First-principles data

formula & case & method & remark & relaxation energy (charge -2, from the geometry of charge -3) [eV] & Huang Rhys factor (charge -2, from the geometry of charge -3) & effective phonon energy (charge -2, along the -2/-3 configuration coordinate) [meV] & relaxation energy (charge -3, from the geometry of charge -2) [eV] & Huang Rhys factor (charge -3, from the geometry of charge -2) & effective phonon energy (charge -3, along the -2/-3 configuration coordinate) [meV] \\
\hline
gallium mononitride & ($\mathrm{Fe_{Ga}}$ + $\mathrm{V_{Ga}}$) complex, M$_{tot}$ = 6 μ_B at q = -2, M$_{tot}$ = 5 μ_B at q = -3, metastable state at q = -3 & r2SCAN meta-GGA & the spin is unsure; a lower electronic state was found; such values missed their lab check & 0.34 & 7.6 & 33 & 0.50 & 11 & 40 \\